DFT results

Calculations on monoclinic Zr3PtRhPdAlIn2 [Pm] with GGA-PBEsol yield an incompressibility of 148 GPa.
With HSEsol, we obtain for the (100) surface of tetragonal Ta2Ni3 [P4/nmm] (4.7 Å thick) a work function φ of 4.31 eV.
Calculations on BaCaZnIn [F-43m] with GGA-PBEsol (remark: without LO-TO splitting) yield a highest phonon wavenumber at q = 0 (without LO–TO splitting) of 135 cm⁻¹.
With r2SCAN meta-GGA, we obtain for Cl substituting for Te in PbTe [Cmcm] (1 in 16) (remark: doubtful: it includes the strain energy of another functional's geometry) a substitution energy E_sub of -0.39 eV.
Calculations on Ni-site Ga (next to 7 Al, 1 Cu and 6 Ni) in monoclinic Ni6CuAl5 [C2/m] (1/12 substitution) with GGA-PBEsol yield a DOS near EF (about ±0.4 eV) of 0.427 states/eV per atom.
Calculations on the (110) surface of tetragonal Ni4AgAl5 [P4/mmm] (4.1 Å thick) with DFT-LDA yield a work function φ of 4.82 eV.
With HSE06 hybrid DFT, we obtain for Tl-site In in trigonal YPdTl [P31m] (1/9 substitution) a DOS near EF (about ±0.4 eV) of 0.496 states/eV per atom.
Calculations on Pd-site Co (next to 4 Cr and 8 Pd) in tetragonal CrPd6Ga [P4/mmm] (1/24 substitution) with MACE-MPA-0 (machine-learned potential) yield a substitution energy E_sub of 0.65 eV.